DFT results

Within ωB97M-V/SMD//B3LYP-D4, the second transition state in the aqueous oxidation of the Si-Si bond of SiH2-SiH2 in the ring SiH2(SiH2)3 (a cluster model of amorphous silicon) by peracetic acid (3 further explicit waters, etchant at 1 mol/L, multistep oxidation; at this point: Si-O forms, Si-Si breaks, O-O breaks and 2 H transfers) is found to have a WBI(Si–Si_leaving) of 0.77, an IAO partial charge of the central Si of 0.14 e, a net atomic charge of the leaving Si from IAO population analysis of 0.54 e and a Wiberg index of the developing Si···O bond of 0.12. Within ωB97M-V/SMD//B3LYP-D4, the first transition state in the aqueous cleavage of the Si-Si bond of Si(OH)-Si at a corner of a ten-atom cage cut from silicon and capped with H, as on a (111) face (a cluster model of silicon) by OH⁻ (3 further explicit waters, etchant at 1 mol/L, direct path with no adduct; at this point: Si-O forms, Si-Si breaks and H transfer) is found to have a WBI(Si–Si_leaving) of 0.85, an IAO partial charge of the central Si of 0.64 e, a net atomic charge of the leaving Si from IAO population analysis of 0.10 e and a Wiberg index of the developing Si···O bond of 0.12. the second transition state in the aqueous cleavage of the Si-Si bond of Si(SiH3)2(OH)-SiH3 (a cluster model of silicon) by NH2O⁻ (3 further explicit waters, etchant at 1 mol/L, associative path; at this point: Si-Si breaks) was studied in ωB97M-V/SMD//B3LYP-D4, where its WBI(Si–Si_leaving) equals 0.09, its IAO partial charge of the central Si equals 1.01 e and its net atomic charge of the leaving Si from IAO population analysis equals -0.27 e. Within ωB97M-V/SMD//B3LYP-D4, the first intermediate in the aqueous cleavage of the Si-Si bond of Si(SiH3)2(OH)-SiH3 (a cluster model of silicon) by HF (1 further explicit water, etchant at 1 mol/L, associative path; at this point: adduct) is found to have a WBI(Si–Si_leaving) of 0.85, an IAO partial charge of the central Si of 0.72 e, a net atomic charge of the leaving Si from IAO population analysis of 0.20 e and a WBI of the newly formed Si–F bond of 0.41. Within ωB97M-V/SMD//B3LYP-D4, the first transition state in the aqueous cleavage of the Si-Si bond of SiH(OSiH3)2-SiH3 (a cluster model of silicon's native oxide) by HF (3 further explicit waters, etchant at 1 mol/L, associative path; at this point: Si-F forms and 2 H transfers) is found to have a WBI(Si–Si_leaving) of 0.91, an IAO partial charge of the central Si of 1.24 e, a net atomic charge of the leaving Si from IAO population analysis of 0.29 e and a Wiberg index of the developing Si···F bond of 0.31. Within ωB97M-V/SMD//B3LYP-D4, the transition state in the aqueous oxidation of the Si-Si bond of SiH3-SiH3 (a cluster model of silicon) by peracetic acid (3 further explicit waters, etchant at 1 mol/L, one-step oxidation; at this point: 2 Si-O bonds form, Si-Si breaks, O-O breaks and H transfer) is found to have a WBI(Si–Si_leaving) of 0.78, an IAO partial charge of the central Si of 0.34 e, a net atomic charge of the leaving Si from IAO population analysis of 0.61 e and a Wiberg index of the developing Si···O bond of 0.15. Within ωB97M-V/SMD//B3LYP-D4, the second transition state in the aqueous cleavage of the Si-Si bond of SiH(OSiH3)(SiH3)-SiH3 (a cluster model of silicon's native oxide) by OH⁻ (3 further explicit waters, etchant at 1 mol/L, associative path; at this point: Si-Si breaks) is found to have a WBI(Si–Si_leaving) of 0.15, an IAO partial charge of the central Si of 1.15 e and a net atomic charge of the leaving Si from IAO population analysis of -0.27 e. Within ωB97M-V/SMD//B3LYP-D4, the second transition state in the aqueous oxidation of the Si-Si bond of SiH2(OH)-Si(SiH3)3 (a cluster model of silicon) by peracetic acid (3 further explicit waters, etchant at 1 mol/L, multistep oxidation; at this point: Si-O forms, Si-Si breaks and O-O breaks) is found to have a WBI(Si–Si_leaving) of 0.74, an IAO partial charge of the central Si of 1.02 e and a net atomic charge of the leaving Si from IAO population analysis of -0.23 e. the first intermediate in the aqueous cleavage of the Si-Si bond of Si(OSiH3)(SiH3)(OH)-SiH3 (a cluster model of silicon with oxygen) by OH⁻ (3 further explicit waters, etchant at 1 mol/L, associative path; at this point: adduct) was studied in ωB97M-V/SMD//B3LYP-D4, where its WBI(Si–Si_leaving) equals 0.90, its IAO partial charge of the central Si equals 1.12 e and its net atomic charge of the leaving Si from IAO population analysis equals 0.28 e. Within ωB97M-V/SMD//B3LYP-D4, the first transition state in the aqueous cleavage of the Si-Si bond of SiH(OH)-SiH2 in the ring SiH(OH)(SiH2)3 (a cluster model of amorphous silicon) by OH⁻ (3 further explicit waters, etchant at 1 mol/L, associative path; at this point: Si-O forms) is found to have a WBI(Si–Si_leaving) of 0.93, an IAO partial charge of the central Si of 0.75 e, a net atomic charge of the leaving Si from IAO population analysis of 0.17 e and a Wiberg index of the developing Si···O bond of 0.18. Within ωB97M-V/SMD//B3LYP-D4, the second transition state in the aqueous oxidation of the Si-Si bond of Si(SiH3)(OH)2-SiH3 (a cluster model of silicon) by H2O2 with H3O⁺ (3 further explicit waters, etchant at 1 mol/L, its parts already together, multistep oxidation; at this point: Si-O forms, Si-Si breaks, O-O breaks and 3 H transfers) is found to have a WBI(Si–Si_leaving) of 0.71, an IAO partial charge of the central Si of 1.17 e and a net atomic charge of the leaving Si from IAO population analysis of 0.28 e. the second transition state in the aqueous cleavage of the Si-Si bond of Si(OH)3-SiH3 (a cluster model of silicon) by HF (6 further explicit waters, etchant at 1 mol/L, associative path; at this point: Si-Si breaks and H transfer) was studied in ωB97M-V/SMD//B3LYP-D4, where its WBI(Si–Si_leaving) equals 0.22, its IAO partial charge of the central Si equals 1.92 e and its net atomic charge of the leaving Si from IAO population analysis equals -0.28 e.